DFT results

| crystal | space group | functional | remark | result |
|---|---|---|---|---|
| tetragonal TiFe6Ge | P4/mmm | DFT-r2SCAN | metallic, and in good metals electrons carry most of the heat | bulk over shear modulus 2.58; longitudinal sound speed 5.40 km/s; transverse sound speed 2.73 km/s; mean sound speed 3.06 km/s; Debye temperature 394 K; minimum lattice thermal conductivity 1.1 W/(m K) |
| avogadrite (KBF4) | - | DFT-r2SCAN | - | bulk over shear modulus 2.36; longitudinal sound speed 3.78 km/s; transverse sound speed 1.97 km/s; mean sound speed 2.20 km/s; Debye temperature 276 K; minimum lattice thermal conductivity 0.76 W/(m K) |
| Na2Th(PO4)2 | C2/c | DFT-r2SCAN | elastically unstable | elastic constant (C11) 112 GPa; elastic constant (C12) 45.8 GPa; elastic constant (C13) 26.9 GPa; elastic constant (C22) 104 GPa; elastic constant (C23) 27.8 GPa; elastic constant (C33) 88.2 GPa |
| orthorhombic La8RhAl2 | Immm | DFT-r2SCAN | - | volume 30 Å³/atom |
| Ni2CoS4 | Imma | DFT-r2SCAN | - | states at the Fermi level 0.44 per eV per atom |
| rhombohedral ScHf4Se8 | R-3m | DFT-r2SCAN | - | permittivity at 633 nm (ε1) 6.4; permittivity at 633 nm (ε2) 2.2 |
| tetragonal AgPd3S4 | P42/m | DFT-r2SCAN | - | elastic constant (C16) -13.1 GPa |
| tetragonal HgZnSe2 | I-42d | r²SCAN+rVV10 | - | mean electron mass 0.06 m_e |
| orthorhombic Sc6CoGa5 | Cmmm | DFT-r2SCAN | - | volume 18 Å³/atom |
| tetragonal CrCoRu2 | P4/mmm | DFT-r2SCAN | - | unscreened plasma energy of free electrons 6.17 eV; least unscreened plasma energy over polarisations 5.47 eV; lowest plasmon 9.83 eV; plasmonic quality −ε1/ε2 at 633 nm 0.09; sunlight absorbed by an opaque piece 30 %; daylight through a 10 nm film 10 % |
| monoclinic Li2HgPuCl8 | P2/m | r²SCAN+U | - | site moments (Pu) 3.86 μB |
| monoclinic Rb2TlMo3F12 | C2/m | r²SCAN+U | - | mean Bader charge (Rb) 0.93 e; mean Bader charge (Tl) 0.89 e; mean Bader charge (Mo) 2.18 e; mean Bader charge (F) -0.77 e |
| CsK3H4 | I4/mmm | r²SCAN+rVV10 | - | electrons per atom (filled shells, Cs 5p) 6.0; band centre from the valence band top (filled shells, Cs 5p) -7.94 eV; electrons per atom (filled shells, K 3p) 6.0; band centre from the valence band top (filled shells, K 3p) -13.48 eV; electrons per atom (filled shells, H 1s) 1.6; band centre from the valence band top (filled shells, H 1s) -0.69 eV |
| tetragonal Ba5SnGe2 | I4/mcm | DFT-r2SCAN | - | absorption of a small sphere in water (400 to 700 nm) 18 μm²/μm³; absorption of a small sphere in water (700 to 1350 nm) 4.4 μm²/μm³ |
| Mg14NiVO16 | Pmmm | r²SCAN+U | - | volume 9 Å³/atom |
| orthorhombic ScMoNi6 | Pmm2 | DFT-r2SCAN | - | absorption of a small sphere in water (400 to 700 nm) 11 μm²/μm³; absorption of a small sphere in water (700 to 1350 nm) 3.3 μm²/μm³ |
| trigonal Mg2NiO3 | P-3m1 | r²SCAN+U | - | net moment 0.3 μB/atom |
| tetragonal AcMoO4 | I41/a | r²SCAN+U | - | volume 15 Å³/atom |
| monoclinic Yb2AmTaO6 | P21/c | DFT-r2SCAN | - | volume 14 Å³/atom |
| hexagonal Hf6CoIn2 | P-62m | DFT-r2SCAN | - | bulk modulus 118 GPa |
| monoclinic ZnScInTe3 | P21/m | r²SCAN+rVV10 | - | distance to the next valence band 0.45 eV |
| tetragonal ErAgS2 | I41md | DFT-r2SCAN | - | mean electron mass 0.29 m_e |
| monoclinic Mn3CoB4 | Pm | DFT-r2SCAN | - | plasma frequency 2.91 eV; rms Fermi velocity 2.95 ×10⁵ m/s; resistivity times mean free path 18.7 ×10⁻¹⁶ Ω m²; lowest plasma frequency 2.58 eV; highest plasma frequency 3.14 eV; resistivity times mean free path along best axis 16.4 ×10⁻¹⁶ Ω m² |
| Cs2HgBrCl3 | Immm | r²SCAN+rVV10 | - | nearest neighbours (Hg–Cl) 2.64 Å; nearest neighbours (Hg–Br) 2.74 Å; nearest neighbours (Cs–Cl) 3.41 Å |
| tetragonal CuAu7Ga2Sb2 | I4/mmm | DFT-r2SCAN | - | states at the Fermi level 0.35 per eV per atom |
| filled skutterudite YbCo4P12 | - | DFT-r2SCAN | - | magnetisation 0.045 T; spin polarisation at Fermi level 18 % |
| monoclinic Sr3Ge2Si2 | C2/m | DFT-r2SCAN | - | mean Bader basin volume (Sr) 20.7 Å³; mean Bader basin volume (Ge) 34.9 Å³; mean Bader basin volume (Si) 27.4 Å³ |
| cubic Cs2AgCeI6 | Fm-3m | r²SCAN+U | - | highest NQR line (I) 90.6 MHz |
| tetragonal Sc2Rh4GaAl | P4/mmm | DFT-r2SCAN | - | absorption of a small sphere in water (400 to 700 nm) 16 μm²/μm³; absorption of a small sphere in water (700 to 1350 nm) 4.9 μm²/μm³ |
| hexagonal La2Ag2GeSi | P-6m2 | DFT-r2SCAN | - | volume 24 Å³/atom |
| orthorhombic GaMo3S6 | Imm2 | r²SCAN shifted to the HSE06 gap | - | computed onset above band gap 0.22 eV; onset of direct absorption at 10 per μm 2.45 eV; direct absorption at 589 nm 7.4 per μm; efficiency of an ideal solar cell 0.5 μm thick by direct absorption 21.9 % |
| tetragonal In9GaBi2 | P4/mmm | DFT-r2SCAN | - | interband ε2 (3 eV) 8.5; interband ε2 (5 eV) 1.6 |